DFT results

| Formula | Symmetry | System | Theory | Net spin on the atom (in its Voronoi cell) [electrons] |
|---|---|---|---|---|
| β-Ga2O3 | C2/m | N_i defect, charge +1, spin 1, about Cs symmetry, nucleus: Ga with 4 O at 1.83 to 1.86 Å, 3.08 Å from the atom with the most spin | r²SCAN on HSE06 geometries | 0.001 |